Calculated properties

formula	case	method	d$_{min}$(C–Ru), adsorbate C to surface Ru [Å]	largest C-C bond length inside the adsorbate [Å]
flake-C13 adsorbed on Ru(0001)	flake-C13: three fused rings of six bare carbon atoms, around one that they share	rev-vdW-DF2	1.98	1.49